Simulation summary

* gaseous GaCl2(iPr-amd), name: dichloro(N,N'-diisopropylacetamidinato)gallium: ωB97X-D3(BJ) Ga–Cl distance (center to ligand) 2.149 angstrom, Ga–N distance (center to ligand) 1.966 angstrom, θ_Cl-Ga-Cl 115 deg, smallest ∠(Cl–Ga–N) 115 deg, widest angle at gallium between Ga–Cl and Ga–N bonds 117 deg, θ_N-Ga-N 68 deg
* intermediate species in the vapor-phase ligand exchange of TaCl5 with Ga(CH3)3 producing Ta(CH3)Cl4 and Ga(CH3)2Cl, 2S+1 = 1, both reactant-side and product-side bonds present: ωB97X-D3(BJ) Ga–Cl distance (bond formed in the reaction) 2.33 angstrom, Mayer bond order of the Ga–Cl bond formed in the reaction 0.48